At the DFT (LDA) level, wurtzite AlN alloyed with Ti at 8.33% of the metal sites and C at 8.33% of the non-metal sites (cell relaxed to zero stress, single Al44Ti4C4N44 SQS, all units switched together via the layered hexagonal phase) (remark: the same calculation in r2SCAN+rVV10 missed its lab check; real films switch at far lower fields) shows a homogeneous-switching coercive field from the path's steepest slope, forward of 20.5 MV/cm and a backward intrinsic coercive field (maximum-slope estimate from the switching path) of 19.3 MV/cm.
According to rev-vdW-DF2, SiCl3N(CH3)2* → SiCl2N(CH3)2* + Cl* on the Mo/Si-terminated (110) surface of tetragonal MoSi2 (remark: this method missed its lab check; no saddle was found on the path) has an activation energy along the proposed path, from the adsorbed reactant of 0.00 eV and a peak energy of the proposed reaction pathway with respect to the gaseous reactant of -1.71 eV.
At the DFT (r2SCAN) level, Li solute in Ta4N5 (I4/m) (Δμ_i ≤ 0 and vacancy E_f ≥ 0 as the only bounds on the rich limits, no limits from other compounds) (remark: not checked against measurements; this route is in doubt) shows an equilibrium activation energy for diffusion by the interstitial mechanism, relative to its most stable site (Ta-rich limit) of 5.32 eV and an equilibrium activation energy for diffusion by the interstitial mechanism, relative to its most stable site (N-rich limit) of 6.18 eV.
At the LC-ωPBE-D3(BJ)/SMD//B3LYP-D4 level, the aqueous cleavage of the Ge-Si bond of Ge(OH)-Si at a corner of a ten-atom cage cut from silicon and capped with H, as on a (111) face, with Si elsewhere (a cluster model of SiGe) by HF2⁻ (direct reaction in 1 M etchant without forming an adduct, 3 extra explicit solvent waters) (remark: this method missed its lab check; a lower path may exist; ωB97M-V's barriers for Ge and SiGe are far above those from measured etch rates) shows a largest free energy barrier at 25 °C measured from the reactants or any preceding minimum of 167.7 kJ/mol and a log10 k (Eyring, per bond, k in s⁻¹, 25 °C, 1 M etchant) of -16.6.
According to DFT (r2SCAN), an Co atom dissolved interstitially in amorphous TiSi2O6 (charge state q = 0, arithmetic mean over cells) (remark: a learned potential made the glass; charge or spin leaves the guest in some cells) has a Bader charge on the cobalt (Co) atom at the migration transition state of 0.84 e, a M_tot (migration transition state) of 1 Bohr magnetons, a Co nearest-neighbor distance at the top of the migration barrier of 1.91 Å and an E_strain(TS) of the amorphous host, migration of 1.20 eV.
At the ωB97X-D3(BJ) level, the gas-phase reaction MoH2Cp2 + Si(OH)(CH3)(OSiH3)2 → MoH(OSi(CH3)(OSiH3)2)Cp2 + H2 (second reactant: a molecular model of a silanol beside a methyl; surface modeled: a low-k organosilicate) shows a length of the reacting Mo–H bond in the first reactant of 1.67 Å, a BO_Mayer(Mo–H) of the reacting bond in reactant 1 of 0.84, a q(Mo) (Hirshfeld, reactant 1) of 0.35 e, a reacting H-O bond distance in reactant 2 of 0.96 Å and a Mayer bond order (MBO) of the reactive H–O bond in the second reactant of 0.93.
At the rev-vdW-DF2 level, the band of the antisymmetric Rh-O stretch of O bonded to C and three Rh (mixed with the skeletal bend at Rh bonded to O and 9 Rh; the lower in wavenumber of 2 such; one mode per cell) at the reacting site before the step OMe* + H* → MeOH (earlier: MeOH dissociates at a bond to H) on bare Rh(111) (1.0 nm² cell) (remark: not checked against measurements) shows an infrared intensity per cell for polarization perpendicular to the surface of 0.2 km/mol.
According to DLPNO-CCSD(T)/CBS//B3LYP-D4 plus ωB97M-V/SMD solvation, the aqueous cleavage of the Si-C bond of SiF3-CH2F (a cluster model of a low-k film, as made or after a plasma) by water (3 further explicit waters, in pure water, an alternative to the lowest path found, associative path) (remark: this method missed its lab check; rough, as a constrained structure stands in for a saddle) has a largest free energy barrier at 25 °C measured from the reactants or any preceding minimum of 148.8 kJ/mol.
At the HSE06 on r2SCAN geometries level, an O atom (bonded to 1 In and 2 Ga; 2.17 Å from the defect) at an O vacancy (charge +2; the missing O was bonded to 1 In and 3 Ga; nearest metals Ga at 2.2 Å, Ga at 2.3 Å, Ga at 2.3 Å, In at 2.7 Å and Ga at 3.0 Å) in amorphous In-Ga oxide (In:Ga = 1:1) (remark: such values missed their lab check; a learned potential made the glass) shows a ¹⁷O quadrupole coupling constant (C_Q) of 5.51 MHz.
At the HSE06 on r2SCAN geometries level, Ce-doped In2O3 (Ia-3, 6.25% of In sites substituted, 1.9×10²¹ cm⁻³) (r2SCAN cell dimensions of the dopant-free crystal, periodic neutral dopants on 6-coordinate sites with O ligands, local point group 2, spin-orbit effects excluded) (remark: not checked against measurements; another form is close in energy, and other methods may prefer it; dopant states pin the Fermi level, so the carrier count is an estimate) shows a mean energy of the majority-spin Ce f level in the conduction band (above the valence band edge) of 3.46 eV, a bottom of the majority-spin Ce f level in the conduction band (above the valence band edge) of 3.46 eV, a top of the majority-spin Ce f level in the conduction band (above the valence band edge) of 3.46 eV, a filling of the majority-spin Ce f level in the conduction band of 100 % and a share on Ce of the majority-spin Ce f level in the conduction band of 98 %.
According to DFT (r2SCAN), a Ta atom occupying a Ga lattice site (TaGa) in GaP (M_tot = 2 μ_B at q = 0, M_tot = 1 μ_B at q = -1) (remark: the spin is unsure; this method missed its lab check) has an acceptor level (0/-1) above E_v of 1.82 eV and an acceptor level (0/-1) below E_c of 0.02 eV.
At the HSE06 (relaxed in HSE06) level, fluorine interstitial (F_i) in a-In-Ga-Zn-O with In:Ga:Zn = 1:1:4 (at a site where it rests at charge -1 as a fluoride ion, with F bonded to Zn at 2.10 Å, Zn at 2.19 Å, Zn at 2.24 Å, In at 2.49 Å, Fermi level at the conduction band minimum, against ½F2) (remark: a learned potential made the glass; not checked against measurements; one site in one model; may include the glass's own relaxation; includes a lasting rearrangement of the glass) shows an energy of formation for charge state -1 of -3.47 eV.
At the r2SCAN+rVV10 with HSE06 band edges level, a Fe interstitial defect (Fe_i) in 2H-MoTe2 (P63/mmc) (optimal growth conditions for doping, Fe at 0 eV on a chemical-potential scale where the pure element is 0) (remark: a lower state may be missing; the defect may not keep this charge in a larger cell; not checked against measurements) shows an E_f(q = -2, E_F = E_VBM) of 4.30 eV.
According to r2SCAN molecular dynamics, one impact of a neutral 25 eV Ar atom on fluorinated m-HfO2(-111) holding 18.3 F/nm², after 4.6/nm² exchanges of O for 2 F (perpendicular incidence, target point 0.1 Å from the highest Hf, line 1.35 Å from F lying 1.2 Å above the top and 1.67 Å from F lying 1.0 Å above the top, substrate at 0 K) (remark: not checked against measurements; one trajectory, not a mean) has a final polar angle of the scattered Ar atom relative to the surface normal of 21 ° and an angular deflection of the scattered argon from its initial direction of 159 °.
According to PBEsol on r2SCAN geometries, interstitial F (1.9 Å into the monoclinic HfO2(010) from the electrode's outer plane; nearest its centre are F at 0.0 Å, Hf at 2.1 Å and Hf at 2.1 Å) in a stack of Pt(111)-electrode/monoclinic HfO2(010)/Pt(111)-electrode structure (remark: atoms' shifts narrowly missed their lab check; one small model of the interface) has a defect-induced initial-state O 1s core-level shift for one atom 2.8 Å from the defect center of -0.05 eV, a defect-induced initial-state Pt 4f core-level shift for one atom 3.1 Å from the defect center of -0.15 eV, a defect-induced initial-state Pt 4f core-level shift for one atom 3.3 Å from the defect center of -0.11 eV, a defect-induced initial-state O 1s core-level shift for one atom 3.3 Å from the defect center of -0.03 eV, a defect-induced initial-state Hf 4f core-level shift for one atom 3.3 Å from the defect center of 0.02 eV and a defect-induced initial-state Pt 4f core-level shift for one atom 3.4 Å from the defect center of -0.11 eV.
According to r2SCAN+rVV10, Al,Nb-codoped polar orthorhombic HfO2 (Pca2₁) with 6.25% Al and 6.25% Nb on the cation sites ((001)-oriented film at 0% epitaxial strain, biaxial, one Hf28Al2Nb2O64 special quasirandom structure, uniform switching through the Pbcm phase, oxygen ions passing through the cation planes) (remark: not checked against measurements) has an energy barrier to polarisation reversal, ΔE_b of 160.4 meV per formula unit, an energy of the switched state relative to the initial state, with the dopant sites unchanged of 2.9 meV per formula unit and a P_sp (half the switching charge along c) of 73.6 μC/cm².
At the r2SCAN+rVV10 level, a single Ni adatom on Si(100)-(2×1), with one OH and one H on each dimer, and every OH on the same side of the row (remark: this method missed its lab check on metal adatoms; it lies within the top layers, so is no ordinary adatom) shows an adatom binding energy relative to the free atom (negative = bound) of -4.270 eV.
At the harmonic transition-state theory on RPBE//rev-vdW-DF2 level, the reaction MoO2(acac)2* → MoO2(acac)* + acac* on Mo(321) precovered with 1.2 acac per nm² (1.67 nm² cell, acac: acetylacetonate) (remark: the barrier may be far too high, as the path may not begin at the reactant's lowest pose; DFT didn't follow the whole path; may be too fast, as any rise to the separated fragments isn't counted) shows a lg(k_fwd/s⁻¹) at 200 °C of 13.0, a lg(k_fwd/s⁻¹) at 300 °C of 13.1, a lg(k_fwd/s⁻¹) at 400 °C of 13.1 and a log10 of the unblocked reaction probability per gas-surface encounter at 300 °C (no blocking by the layer) of 0.0.
At the rev-vdW-DF2 with spin-orbit coupling level, a bilayer of GaSe-type Ga2SSe (S-Ga-Ga-Se from the bottom) on PtSe2 in AbC BaaB stacking (sites lettered from the bottom, anions in capitals, strained to a common lattice) (remark: not checked against measurements) shows a VBM relative to the vacuum level above (at 0.21 of the way from Γ to K) of -5.307 eV, a layer-resolved VBM weight (layer 1, numbered bottom to top) of 83 %, a layer-resolved VBM weight (layer 2, numbered bottom to top) of 17 %, a conduction band minimum (CBM) relative to the top-side vacuum level, at 0.48 of the way from Γ to M of -4.196 eV, a fraction of the CBM state localized on layer 1 from the bottom of 94 % and a fraction of the CBM state localized on layer 2 from the bottom of 6 %.
According to DFT (r2SCAN), vacancy-mediated migration of Zn in V2N (P-31m) (substitutional on the V site, paired with a V vacancy, chemical potentials limited by the elemental phases or spontaneous vacancy formation, competing compounds neglected) (remark: this method missed its lab check; a structure wasn't relaxed in its final electronic state; diffusion in real samples may be far faster) has a V-rich activation energy for diffusion via equilibrium vacancies of 5.22 eV and a N-rich activation energy for diffusion via equilibrium vacancies of 3.58 eV.
According to r2SCAN+rVV10, a Ge dangling bond (backed by three Ge) near the interface of GeO2 on Ge(001) (1.5 Å into the Ge from interface 2, total charge 0, reaction: Ge• + H2O → Ge-OH + H) (remark: one path at one site in one model; more than one step, with one saddle converged; not checked against measurements) has a relative energy of the transition state (zero: separated neutral dangling bond and H2O gas molecule) of 1.22 eV.
At the DFT (PBEsol) level, the band of the O-H stretch of OH bonded to two Al (one mode per cell) at the reacting site before the step O-SiMe3* + Al2Me6 → O-Al2Me5* + SiMe4 (earlier: SiMe3(NMe2) binds at O-H and loses NMe2 as HNMe2) on hydroxylated alpha-Al2O3 (0001) carrying 15.3 × 10¹⁴ bridging OH/cm² (simulation cell of 1.4 nm²) (remark: not checked against measurements) shows an infrared intensity per cell for polarization perpendicular to the surface of 11 km/mol.
According to PBEsol ΔSCF on HSE06 geometries, a Si atom (bonded to 4 Si at 2.34 to 2.58 Å; 2.1 Å from the defect's centre; 6.3 Å into the Si from the interface) at a Si vacancy (charge -1; spin moment 1 μB; 7.7 Å into the Si from the interface) in a stack of compressively strained SiO2/Si(001) (1.5% biaxial) (remark: atoms' shifts narrowly missed their lab check; one small model of the interface; the frozen core made Si's shifts 12% too large in test molecules; not converged with the cell's size) has an initial-state contribution to the Si 2p core-level shift relative to the same atom without the defect of -0.45 eV.
At the ωB97M-V/SMD//B3LYP-D4 level, the TS2 structure for aqueous-phase In–N scission of In(NH2)2(NH3)-NHIn(NH2)2(NH3) (a molecular model of InN) by the HF2⁻ anion (3 further explicit waters, etchant at 1 mol/L, a path on which the metal first binds the new group; at this point: In-N breaks) shows an In-N Wiberg bond order (bond to the leaving group) of 0.10, an intrinsic atomic orbital partial charge on the central indium atom of 1.49 e and an IAO charge on the leaving N of -1.05 e.